Calculated properties

At the HSE06 hybrid DFT level, Al6CoGe2 (10-10) (#189) (d_slab = 5.7 Å) shows an average DOS within approximately ±0.2 eV of the Fermi level of 0.298 states/eV per atom. At the r2SCAN+SOC level, Ir3Ti (#194) shows an average DOS within approximately ±0.2 eV of the Fermi level of 0.832 states/eV per atom. At the r2SCAN meta-GGA level, Sc6Mg2O (#225) shows an average DOS within approximately ±0.2 eV of the Fermi level of 0.936 states/eV per atom. According to vdW-DF-cx, YLaCa2 (110) (#99) (d_slab = 7.9 Å) has an average DOS within approximately ±0.2 eV of the Fermi level of 1.418 states/eV per atom. According to HSE06 hybrid DFT, AlAu (001) (#129) (d_slab = 10.5 Å) (remark: doubtful) has an average DOS within approximately ±0.2 eV of the Fermi level of 0.238 states/eV per atom. According to r2SCAN+rVV10, MoCrCN (#164) has an average DOS within approximately ±0.2 eV of the Fermi level of 0.383 states/eV per atom. At the DFT-LDA level, SnIrRuMg (#216) shows an average DOS within approximately ±0.2 eV of the Fermi level of 0.384 states/eV per atom and an average Fermi velocity of 6.594 10⁵ m/s. At the r2SCAN meta-GGA level, AlZnCa6 (100) (#139) (d_slab = 5.3 Å) (remark: doubtful) shows an average DOS within approximately ±0.2 eV of the Fermi level of 0.821 states/eV per atom. According to TM, NiTa (#129) has an average DOS within approximately ±0.2 eV of the Fermi level of 0.537 states/eV per atom and an average Fermi velocity of 4.304 10⁵ m/s. According to HISS, Ag4BaAs2 (001) (#136) (d_slab = 8.6 Å) has an average DOS within approximately ±0.2 eV of the Fermi level of 0.204 states/eV per atom. According to DFT (PBEsol), Ni2Pt2CoSi4 (11-20) (#156) (d_slab = 7.8 Å) has an average DOS within approximately ±0.2 eV of the Fermi level of 0.647 states/eV per atom. At the r2SCAN+rVV10 level, Co6V7 (10-11) (#166) (d_slab = 8.0 Å) shows an average DOS within approximately ±0.2 eV of the Fermi level of 1.375 states/eV per atom. At the HSE12 level, Ni3Ta2Ge (10-10) (#194) (d_slab = 4.2 Å) shows an average DOS within approximately ±0.2 eV of the Fermi level of 0.586 states/eV per atom. At the r2SCAN+rVV10 level, CuNi2Ti (110) (#123) (d_slab = 4.3 Å) shows an average DOS within approximately ±0.2 eV of the Fermi level of 0.528 states/eV per atom. At the HSE06 hybrid DFT level, Zn2Pt3Ti2 (#166) shows an average DOS within approximately ±0.2 eV of the Fermi level of 0.378 states/eV per atom. At the BEEF-vdW level, Ni4GdAs2 (100) (#136) (d_slab = 7.2 Å) shows an average DOS within approximately ±0.2 eV of the Fermi level of 1.062 states/eV per atom, a spin polarization near the Fermi level of -6.52 % and a maximum spin magnetic moment on a single atom of 6.758 Bohr magnetons. At the HSE06 hybrid DFT level, SnLa (#63) shows an average DOS within approximately ±0.2 eV of the Fermi level of 0.580 states/eV per atom and an average Fermi velocity of 4.357 10⁵ m/s. According to DFT (PBEsol), the (101) surface of CaSc4Zn5 (P4/mmm) (9.9 Å film) has an average DOS within approximately ±0.2 eV of the Fermi level of 1.067 states/eV per atom. According to DFT (PBEsol), the (001) surface of PtAg8 (I4/mmm) (4.0 Å film) (remark: doubtful) has an average DOS within approximately ±0.2 eV of the Fermi level of 0.284 states/eV per atom. According to r2SCAN meta-GGA, AgAuZr6 (#139) has an average DOS within approximately ±0.2 eV of the Fermi level of 0.745 states/eV per atom. According to HSE06 hybrid DFT, CuAuCaGe2 (100) (#119) (d_slab = 8.5 Å) (remark: doubtful) has an average DOS within approximately ±0.2 eV of the Fermi level of 0.322 states/eV per atom. At the r2SCAN+D3(BJ) level, a 2D form of TaSe2 (tantalum diselenide) (#64) (2 layers thick) shows an average DOS within approximately ±0.2 eV of the Fermi level of 0.776 states/eV per atom. At the r2SCAN meta-GGA level, NbY4N5 (110) (#79) (d_slab = 5.3 Å) shows an average DOS within approximately ±0.2 eV of the Fermi level of 0.364 states/eV per atom. According to r2SCAN meta-GGA, IrTa (100) (#141) (d_slab = 9.7 Å) has an average DOS within approximately ±0.2 eV of the Fermi level of 0.723 states/eV per atom. At the DFT (PBEsol) level, the (110) surface of Nb8Rh (I4/mmm) (20.5 Å film) shows an average DOS within approximately ±0.2 eV of the Fermi level of 0.890 states/eV per atom. According to HSE06 hybrid DFT, a (100)-cut slab of Ni4Pd4Rh (thickness: approx. 8 Å, indexing: ordered cell, substitution: Pt for outermost Ni) has an average DOS within approximately ±0.2 eV of the Fermi level of 0.413 states/eV per atom, a spin polarization near the Fermi level of -56.41 % and a maximum spin magnetic moment on a single atom of 1.320 Bohr magnetons. At the r2SCAN meta-GGA level, the (100) surface of CaMg5Ag2 (Immm) (9.0 Å film) shows an average DOS within approximately ±0.2 eV of the Fermi level of 0.605 states/eV per atom. According to vdW-DF-cx, Sc6Te2Se (#12) has an average DOS within approximately ±0.2 eV of the Fermi level of 0.825 states/eV per atom. At the HSE06 hybrid DFT level, Nb3TiC2N2 (100) (#139) (d_slab = 8.8 Å) shows an average DOS within approximately ±0.2 eV of the Fermi level of 0.394 states/eV per atom. At the r2SCAN meta-GGA level, a (100)-cut slab of Al2Ni (~13 Å slab cut parallel to {111} of the cubic parent structure, with Si occupying the outermost Al sites) (remark: doubtful) shows an average DOS within approximately ±0.2 eV of the Fermi level of 0.384 states/eV per atom. At the DFT (PBEsol) level, GaPd2Sc (10-10) (#194) (d_slab = 11.1 Å) shows an average DOS within approximately ±0.2 eV of the Fermi level of 0.653 states/eV per atom. According to r2SCAN meta-GGA, RhMoZr2 (110) (#225) (d_slab = 4.6 Å) (remark: doubtful: the average over energy may be far from the value at the Fermi level itself, and can even change the other way) has an average DOS within approximately ±0.2 eV of the Fermi level of 0.959 states/eV per atom.